Calculated properties

crystal, symmetry, theory, result
ReH6Cl12, "P-1, #2", r2SCAN+rVV10 shifted to the HSE06 gap, refractive index at 589 nm (at 12° from a) 2.08; refractive index at 589 nm (at 17° from b) 2.32; refractive index at 589 nm (nearly perpendicular to the ab plane) 2.47
C5H5Br5, "P21/c, #14", r2SCAN+rVV10 shifted to the HSE06 gap, refractive index at 589 nm (along b) 1.82; refractive index at 589 nm (at 36° from c) 1.83; refractive index at 589 nm (at 47° from a) 1.91
Pb2Br3F, "C2/m, #12", r2SCAN+rVV10 shifted to the HSE06 gap, refractive index at 589 nm (along b) 2.23; refractive index at 589 nm (at 13° from c) 2.24; refractive index at 589 nm (at 39° from a) 2.25
C20H20CoN6O10, "P-1, #2", r2SCAN+rVV10 shifted to the HSE06 gap, refractive index at 589 nm (at 29° from b) 1.59; refractive index at 589 nm (at 43° from a) 1.83; refractive index at 589 nm (at 40° from c) 2.06
NiC8H12S4, "P-1, #2", r2SCAN+rVV10 shifted to the HSE06 gap, refractive index at 589 nm (at 32° from c) 0.28; refractive index at 589 nm (at 60° from b) 1.62; refractive index at 589 nm (at 17° from a) 2.51
LiMg2ScSe4, "P2/m, #10", r2SCAN shifted to the HSE06 gap, refractive index at 589 nm (at 40° from c) 2.69; refractive index at 589 nm (along b) 2.80; refractive index at 589 nm (at 21° from a) 2.85
RbK2Np3S8, "Cm, #8", r2SCAN+rVV10 shifted to the HSE06 gap, refractive index at 589 nm (at 14° from a) 2.01; refractive index at 589 nm (along b) 2.37; refractive index at 589 nm (at 47° from c) 2.18
CsGdMgTe3, "Cmcm, #63", r2SCAN+rVV10 shifted to the HSE06 gap, refractive index at 589 nm (along a) 2.71; refractive index at 589 nm (along b) 2.49; refractive index at 589 nm (along c) 2.65
Pb7Bi4Se13, C2/m, r2SCAN shifted to the HSE06 gap with spin–orbit coupling, refractive index at 589 nm (along b) 5.00; refractive index at 589 nm (at 32° from c) 4.77; refractive index at 589 nm (at 25° from a) 5.08
calcium bismuthide (Ca3Bi2), "R-3c, #167", r2SCAN+rVV10 shifted to the HSE06 gap, refractive index at 589 nm (across c) 4.14; refractive index at 589 nm (along c) 4.64
Bi2FeGaO6, "Cm, #8", r2SCAN+U shifted to the HSE06 gap, refractive index at 589 nm (at 29° from a) 2.29; refractive index at 589 nm (along b) 2.43; refractive index at 589 nm (at 33° from c) 2.43
K3PuO4(OH)2·2H2O, "P21/c, #14", r2SCAN shifted to the HSE06 gap, refractive index at 589 nm (at 43° from c) 1.64; refractive index at 589 nm (along b) 1.78; refractive index at 589 nm (at 14° from a) 1.83
TcCl3, C2/m, r2SCAN+rVV10 shifted to the HSE06 gap, refractive index at 589 nm (at 8° from c) 2.40; refractive index at 589 nm (nearly perpendicular to the bc plane) 3.32; refractive index at 589 nm (along b) 4.57
CaFe4(PO4)4, P1, r2SCAN+U shifted to the HSE06 gap, refractive index at 589 nm (at 40° from a) 1.65; refractive index at 589 nm (at 39° from b) 1.68; refractive index at 589 nm (at 44° from c) 1.69
InPO4·H2O, "P-1, #2", r2SCAN shifted to the HSE06 gap, refractive index at 589 nm (nearly perpendicular to the ab plane) 1.65; refractive index at 589 nm (at 28° from a) 1.67; refractive index at 589 nm (at 45° from b) 1.68
C6H8N6O4, "P-1, #2", r2SCAN+rVV10 shifted to the HSE06 gap, refractive index at 589 nm (at 55° from c) 1.46; refractive index at 589 nm (at 43° from b) 1.96; refractive index at 589 nm (at 29° from a) 2.00